Computed values

Ca4IrO6 (space group R-3c), Mo substituting for Ir, 1 in 4 | r²SCAN (remark: doubtful) | substitution energy -4.24 eV
hexagonal Co4NiCu (space group P-6, no. 174), Zn at the Cu position, 1 in 6 | vdW-DF2 (remark: doubtful) | net spin moment of the cell 40.53 μB
orthorhombic CsO(1 1 0) surface (space group Cmce, no. 64), 10.6 Å film | HSE | calculated band gap 2.03 eV
tetragonal AgCu2Ga2 (space group P4/mbm, no. 127), Zn at the Cu position, 1 in 12 | r²SCAN | density of states within about 0.4 eV of the Fermi level 0.205 states/eV per atom
AuGa2, (111)-oriented slab, about 10 Å thick | rSCAN | density of states within about 0.2 eV of the Fermi level 0.417 states/eV per atom
orthorhombic YCu3Al2 (space group Cmcm, no. 63), neutral Al-on-Y antisite, 24-atom cell | DFT-LDA | density of states within about 0.4 eV of the Fermi level 0.440 states/eV per atom
Al4Te3S3 (space group Cm) | GGA-PBEsol | energy of mixing from Al2S3 and Al2Te3 in the I41md structure -24.94 meV/atom
NaInTiF6 (space group P312), O substituting for F, 1 in 18 | GGA-PBEsol | net spin moment of the cell 1 μB | largest spin moment on one atom 0.172 μB
MgLaRu2Ge2 (space group P4mm), Ag substituting for Ru, 1 in 8 | r²SCAN | density of states within about 0.4 eV of the Fermi level 0.467 states/eV per atom
orthorhombic Mn5B2Ge (space group Fmmm, no. 69) | r²SCAN | lattice constant a 7.983 Å | lattice constant b 7.984 Å | lattice constant c 10.76 Å
ZrNbCoSi2 (space group I-4m2) | GGA-PBEsol | density of states within about 0.4 eV of the Fermi level 0.819 states/eV per atom | spin polarisation near the Fermi level -2.81 % | largest spin moment on one atom 1.039 μB
MgPdF4, (010)-oriented slab, about 13 Å thick ({110} on the underlying tetragonal axes), with H for the outermost F | GGA-PBEsol | density of states within about 0.2 eV of the Fermi level 0.656 states/eV per atom
orthorhombic Lu3In5 (space group Cmmm, no. 65) | HSE12+SOC | calculated band gap 0.00 eV
monoclinic In5GaSe3S3 (space group Cm, no. 8), nanosheet, 1 layer | optPBE-vdW (remark: doubtful: it includes the strain energy of another functional's geometry) | formation energy -0.50 eV per atom
hexagonal CeAgGe(11-20) surface (space group P63mc, no. 186), 9.0 Å film | mBEEF (remark: doubtful) | magnetic moment 0.35 μB per atom
cubic MgRuCoSi (space group F-43m, no. 216) | PET-OMat-S (machine-learned potential) | lowest optical phonon at the zone centre (negative if imaginary) 200.4 cm⁻¹
SrIrGe3 (space group I4mm) | HSE | calculated band gap 0.00 eV
orthorhombic Ba2AuCu(0 1 0) surface (space group Amm2, no. 38), 9.1 Å film | BLYP (remark: doubtful: it includes the strain energy of another functional's geometry) | surface energy 0.63 J/m²
Y5C (space group R-3m), neutral C interstitial, 24-atom cell | r²SCAN | density of states within about 0.4 eV of the Fermi level 1.087 states/eV per atom
triclinic Al2Si2S3O3 (space group P1, no. 1) | r2SCAN+D4 | hole mass (harmonic mean over directions) 1.246 m_e | highest zone-centre vibration of the computed cell 878.4 cm⁻¹
orthorhombic Np(0 0 1) surface, 5.9 Å film | LDA+SOC | surface energy 2.97 J/m²
rhombohedral Ti3Mo2(0001) surface (space group R-3m, no. 166), 9.1 Å film | WC (remark: doubtful: it includes the strain energy of another functional's geometry) | surface energy 2.57 J/m²
monoclinic Sn2SiSe3S (space group Cm, no. 8) | GGA-PBEsol (remark: doubtful: the gap is so narrow that the bands may be inverted) | hole mass (harmonic mean over directions) 0.173 m_e
monoclinic Ag2Ga2SSe3(1 0 0) surface (space group C2, no. 5), 10.9 Å film | HSE | mean distance to the nearest neighbour 2.373 Å | distance between the film's outermost nuclei 11.36 Å | shortest distance between two atoms 2.256 Å